Computed values

crystal; case; theory; remark; result
α-quartz SiO2(0001) with a silanol number of 9.7 OH/nm² (all geminal); etch step (*O)2SiF2 + NH3(g) → (*O)SiF2(NH2) + *OH (NH3 breaking the Si-O back bond), simulation box with 1.44 nm² in-plane area; transition-state theory on HSE06-D3(BJ)//r2SCAN+rVV10; "r2SCAN+rVV10 missed its lab check on barriers; a higher saddle may lie on the way"; "log10 of the rate of crossing the barrier in s⁻¹ (from the gas at 1 Torr, per free site, 250 °C) -8.9; log10 of the rate of crossing the barrier in s⁻¹ (from the gas at 1 Torr, per free site, 600 °C) -4.8; log10 of the rate constant of crossing the barrier in s⁻¹ (from the adsorbed state, 25 °C) -18.3; log10 of the rate constant of crossing the barrier in s⁻¹ (from the adsorbed state, 250 °C) -5.8; log10 of the rate constant of crossing the barrier in s⁻¹ (from the adsorbed state, 600 °C) 0.8"
(2×1) Si(100) with one hydrogen atom chemisorbed on each atom of the surface dimers; etch step (*Si)2(*SiH)Si(CH3) + HF(g) → (*Si)2SiF(CH3) + *SiH2 (HF breaking the Si-Si dimer bond), simulation box with 1.18 nm² in-plane area; transition-state theory on r2SCAN+rVV10; this method missed its lab check on barriers; "log10 of the rate of crossing the barrier in s⁻¹ (from the gas at 1 Torr, per free site, 25 °C) -18.5; log10 of the rate of crossing the barrier in s⁻¹ (from the gas at 1 Torr, per free site, 250 °C) -9.3; log10 of the rate of crossing the barrier in s⁻¹ (from the gas at 1 Torr, per free site, 600 °C) -4.2; log10 of the rate constant of crossing the barrier in s⁻¹ (from the adsorbed state, 25 °C) -12.3; log10 of the rate constant of crossing the barrier in s⁻¹ (from the adsorbed state, 250 °C) -2.0"